Task: estimate the AMSET (on r2SCAN's bands) result for PbMg7Zn24O32 in No. 1 (wavelength: 470, thickness: 1000, diameter: 30, bias: 2, gap: own, bands: semilocal).
Answer: mobility of electrons in the photodiode 64.5 cm²/(V s) and mobility of holes in the photodiode 1.4 cm²/(V s)